Computed values

Within r2SCAN meta-GGA, the point defect V_O in A-type lanthana (q = +2, 4-fold coordinated O site, host O–La bond lengths 2.37–2.45 Å) (remark: such values missed their lab check, which had only other elements) is found to have an initial-state La 3d core-level binding-energy shift relative to the perfect crystal, averaged over 3 atoms 2.5 Å from the defect center of 0.17 eV, a defect-induced change in the 3d binding energy of one lanthanum atom 2.7 Å from the center of the defect (initial-state model, relative to the perfect crystal) of 0.02 eV and a defect-induced change in the 3d binding energy of one lanthanum atom 3.7 Å from the center of the defect (initial-state model, relative to the perfect crystal) of 0.05 eV.